First-principles data

[r²SCAN+rVV10] Mg8GeSb [P4mm], (100) slab: surface energy = 0.8 J/m²